K2AuCuSe2 in C2/m / SG4 / bulk modulus 16 GPa
H4FeO2Br2 in C2/m, spins up-down-up-down / r²SCAN / magnetic moment 0.00 μB per atom